Task: estimate the rigid-ion Morse (force field) result for GeSi3O8 (space group C2/m).
Answer: modulus of rigidity (Hill average) 147.1 GPa, Young's modulus (Voigt–Reuss–Hill average) 378.5 GPa, Poisson's ratio from the Hill-averaged bulk and shear moduli 0.287, longitudinal acoustic velocity (polycrystalline average) 10.37 km/s, transverse elastic wave velocity in the polycrystal 5.668 km/s and Debye temperature (elastic) 918.0 K

Q: What does LAK give for trigonal MoRu$_{2}$CN$_{2}$ (space group P3m1)?
A: The density of electronic states g(E) within roughly 0.2 eV on either side of the Fermi level is 0.284 states/eV per atom.

Task: estimate the DFT-PBEsol result for TaMoN2 (space group Imm2) (+2.4% uniaxial strain along [010], other dimensions held).
Answer: average nearest-neighbor distance ⟨d$_{NN}$⟩ 2.203 Å, minimum first-shell coordination distance d$_{min}$ of Ta 2.198 Å and longest Ta–X distance (X = first-shell neighbor) 2.229 Å

Task: estimate the DFT-PBEsol result for tetragonal In$_{2}$NAs (space group P-4m2).
Answer: modulus of rigidity (Hill average) 30.06 GPa, Young's modulus (Voigt–Reuss–Hill average) 80.59 GPa, stiffness matrix element C11 135.4 GPa, stiffness matrix element C12 59.38 GPa, stiffness matrix element C13 70.66 GPa and stiffness matrix element C33 93.70 GPa

Q: What does DFT-PBE give for trigonal PdAg (space group P3m1) ((11-20) biaxial strain, ε = +1.2%)?
A: The density of electronic states g(E) within roughly 0.2 eV on either side of the Fermi level is 0.754 states/eV per atom, the Fermi-surface average of v$_{F}$ is 4.274 10⁵ m/s, the energy difference ΔE with respect to the unstrained lattice is 2.802 meV/atom and the average in-plane normal stress (+ tensile, − compressive) is 2.270 GPa.

Q: What does DFT-r2SCAN give for HfW2CN2 (space group P3m1) (at 12 GPa)?
A: The unit cell dimension a is 3.031 Å, the lattice parameter c is 7.863 Å, the mass per unit volume is 15.56 g cm⁻³, the average nearest-neighbor distance ⟨d$_{NN}$⟩ is 2.150 Å, the minimum first-shell coordination distance d$_{min}$ of Hf is 2.191 Å and the volume strain ε$_{V}$ is -3.365 %.

Q: What does DFT-PBEsol give for cubic PbCa$_{3}$ (space group Pm-3m) (under biaxial strain of +2% in the (110) plane, other dimensions fixed) (remark: doubtful: the average over energy may be far from the value at the Fermi level itself, and can even change the other way)?
A: The density of electronic states g(E) within roughly 0.2 eV on either side of the Fermi level is 0.757 states/eV per atom and the Fermi-surface average of v$_{F}$ is 1.679 10⁵ m/s.

Task: estimate the MACE-MPA-0 (machine-learned potential) result for Mg2GeSiO6 (space group R3) (remark: without LO-TO splitting).
Answer: highest phonon wavenumber at q = 0 (without LO–TO splitting) 713 1/cm

Task: estimate the MS2 result for trigonal Mo$_{3}$O (space group P-31c) (remark: doubtful: it includes the strain energy of another functional's geometry).
Answer: E$_{f}$ -0.26 eV atom⁻¹

Task: estimate the DFT-HSE06 result for a sheet of InOCl (+2.4% biaxial strain in its plane).
Answer: CBM depth below vacuum 5.04 eV

Q: What does rSCAN give for a two-dimensional (2D) nanosheet of carbon (uniaxial strain of +1% in the sheet plane, transverse to the shortest primitive vector)?
A: The minimum optical phonon frequency ω$_{min}$ at the Γ point (imaginary modes negative) is 897.8 1/cm.

Task: estimate the DFT-PBEsol result for tetragonal GaMnCu$_{2}$Se$_{4}$ (space group I-4) (-0.5% [001] uniaxial strain).
Answer: mean lateral strain ε$_{lat}$ 0.217 %

Q: What does DFT-PBEsol give for rhombohedral ordered AgTa$_{0.5}$Nb$_{0.5}$O$_{3}$ (space group R3) ((11-20) biaxial strain, ε = +2.4%)?
A: The mean atomic volume is 12.2 Å^3/atom.

Task: estimate the DFT (LDA) result for TiMoSi (space group P-62m).
Answer: calculated E$_{gap}$ 0.00 eV

Task: estimate the DFT-r2SCAN result for Sn3SiGe2 (space group Imm2) (+1% biaxial strain in the (001) plane).
Answer: mean atomic volume 28.6 Å^3/atom

Task: estimate the DFT-r2SCAN result for monoclinic Sn$_{3}$Sr$_{2}$BaO$_{6}$ (space group C2) ((001) biaxial strain, ε = -1.2%).
Answer: mean atomic volume 17.4 Å^3/atom